- VMo2Si2 (P4/mbm, #127): r2SCAN mass per unit volume 7.10 g/cc, energy relative to competing phases 137 meV atom⁻¹, crystal binding energy relative to isolated atoms 5.42 eV/atom, electronic DOS g(EF) 0.57 per eV per atom
- NiHfSe4 (P-1, #2): r2SCAN+rVV10 mass per unit volume 7.08 g/cc, energy relative to competing phases 70 meV atom⁻¹, crystal binding energy relative to isolated atoms 4.61 eV/atom
- InSi2Sb (P4_12_12, #92): r2SCAN+rVV10 mass per unit volume 4.55 g/cc, energy relative to competing phases 210 meV atom⁻¹, crystal binding energy relative to isolated atoms 3.66 eV/atom
- LaCu2O4 (C2/c, #15): r2SCAN+U mass per unit volume 6.49 g/cc
- Te10S2O11 (Pmn2_1, #31), ISPIN = 1: r2SCAN+rVV10 mass per unit volume 5.44 g/cc, crystal binding energy relative to isolated atoms 3.53 eV/atom, electronic DOS g(EF) 0.136 per eV per atom
- W6B (Cmcm): r2SCAN mass per unit volume 18.45 g/cc, energy relative to competing phases 9 meV atom⁻¹, crystal binding energy relative to isolated atoms 7.82 eV/atom, electronic DOS g(EF) 0.36 per eV per atom
- Cu15Fe3Sc16AlSnO38N (P3, #143): r2SCAN+U mass per unit volume 4.66 g/cc
- MoFe3Al6Si2 (P4/nmm, #129): PBEsol mass per unit volume 5.22 g/cc, energy relative to competing phases 46 meV atom⁻¹, electronic DOS g(EF) 0.29 per eV per atom
- wurtzite beryllium telluride: r2SCAN+rVV10 mass per unit volume 5.06 g/cc, crystal binding energy relative to isolated atoms 3.65 eV/atom; vs experiment: BeTe (F-43m): cohesive energy = 661 kJ/mol (heats of formation); BeTe (zincblende, F-43m): density = 5.09 g/cm³ (calculated density)
- aluminum phosphate (Fddd, #70): r2SCAN+rVV10 mass per unit volume 1.64 g/cc, energy relative to competing phases 49 meV atom⁻¹, crystal binding energy relative to isolated atoms 5.95 eV/atom; vs experiment: AlPO4 (hexagonal, P3121): density = 2.59 g/cm³ (298 K)
- GeN (P2_1/m, #11): r2SCAN mass per unit volume 5.26 g/cc, energy relative to competing phases 73 meV atom⁻¹, crystal binding energy relative to isolated atoms 4.40 eV/atom, electronic DOS g(EF) 0.06 per eV per atom
- CuMoS2 (P2/c, #13): r2SCAN+rVV10 mass per unit volume 5.96 g/cc, energy relative to competing phases 271 meV atom⁻¹, crystal binding energy relative to isolated atoms 4.54 eV/atom
- BaMnO2 (P3_121, #152): r2SCAN+U mass per unit volume 5.31 g/cc, energy relative to competing phases -2 meV atom⁻¹
- SrBi2NiSe5 (P3, #143): r2SCAN mass per unit volume 6.22 g/cc, energy relative to competing phases 74 meV atom⁻¹, crystal binding energy relative to isolated atoms 3.40 eV/atom, electronic DOS g(EF) 0.39 per eV per atom
- Ni2TaSi (P63/mmc): r2SCAN mass per unit volume 10.93 g/cc, energy relative to competing phases 103 meV atom⁻¹, crystal binding energy relative to isolated atoms 6.01 eV/atom, electronic DOS g(EF) 0.53 per eV per atom
- CaAuGaO4 (P2_1/c, #14): r2SCAN mass per unit volume 6.96 g/cc, energy relative to competing phases 41 meV atom⁻¹, crystal binding energy relative to isolated atoms 4.62 eV/atom
- Nd2PdPb (Amm2, #38): r2SCAN mass per unit volume 9.08 g/cc, electronic DOS g(EF) 0.613 per eV per atom
- NiFeO(PO4) (Pnma, #62): r2SCAN+U mass per unit volume 4.33 g/cc, energy relative to competing phases -19 meV atom⁻¹
- Y3MgSn2 (P-3m1): r2SCAN mass per unit volume 5.51 g/cc, energy relative to competing phases 166 meV atom⁻¹, crystal binding energy relative to isolated atoms 4.01 eV/atom, electronic DOS g(EF) 0.51 per eV per atom
- NaCu2O2 (Pnma, #62): r2SCAN+U mass per unit volume 5.12 g/cc, energy relative to competing phases -38 meV atom⁻¹
- Rh3Si5 (P2/m, #10), ISPIN = 1: r2SCAN mass per unit volume 6.10 g/cc, crystal binding energy relative to isolated atoms 5.44 eV/atom, electronic DOS g(EF) 0.218 per eV per atom
- Mn2Fe3Al3 (Immm, #71): r2SCAN mass per unit volume 5.66 g/cc, energy relative to competing phases 63 meV atom⁻¹, crystal binding energy relative to isolated atoms 4.10 eV/atom, electronic DOS g(EF) 0.48 per eV per atom
- LiFe2Ga4 (P4/mmm, #123): r2SCAN mass per unit volume 6.66 g/cc, energy relative to competing phases 21 meV atom⁻¹, crystal binding energy relative to isolated atoms 3.35 eV/atom, electronic DOS g(EF) 0.32 per eV per atom
- Mg2NbN3 (C2/m): r2SCAN mass per unit volume 4.88 g/cc, energy relative to competing phases 17 meV atom⁻¹, crystal binding energy relative to isolated atoms 5.26 eV/atom
- Sr3CdFe4O12 (I4/mmm, #139): r2SCAN mass per unit volume 5.92 g/cc, crystal binding energy relative to isolated atoms 4.99 eV/atom, electronic DOS g(EF) 0.072 per eV per atom
- BaLa3Y2ScHfO12 (P2_1, #4): r2SCAN mass per unit volume 6.52 g/cc, energy relative to competing phases 24 meV atom⁻¹, crystal binding energy relative to isolated atoms 7.06 eV/atom
- Co3Pd3C (P31m): r2SCAN mass per unit volume 9.66 g/cc, crystal binding energy relative to isolated atoms 4.60 eV/atom, electronic DOS g(EF) 0.651 per eV per atom
- Ti3TaFe4Sb4 (P-43m, #215): r2SCAN mass per unit volume 8.08 g/cc, energy relative to competing phases 41 meV atom⁻¹, crystal binding energy relative to isolated atoms 4.53 eV/atom, electronic DOS g(EF) 0.56 per eV per atom
- BaY2WTe6 (Pm, #6): r2SCAN mass per unit volume 5.81 g/cc, energy relative to competing phases 82 meV atom⁻¹, crystal binding energy relative to isolated atoms 4.44 eV/atom, electronic DOS g(EF) 0.20 per eV per atom
- ordered Sc0.75In0.25N (Amm2, #38): r2SCAN mass per unit volume 5.03 g/cc, energy relative to competing phases 172 meV atom⁻¹, crystal binding energy relative to isolated atoms 5.69 eV/atom, electronic DOS g(EF) 0.11 per eV per atom
- Ta2As3 (C2/m): r2SCAN mass per unit volume 11.08 g/cc, energy relative to competing phases 53 meV atom⁻¹, crystal binding energy relative to isolated atoms 5.43 eV/atom, electronic DOS g(EF) 0.22 per eV per atom
- FeAlO3 (C2/m, #12): r2SCAN+U mass per unit volume 4.18 g/cc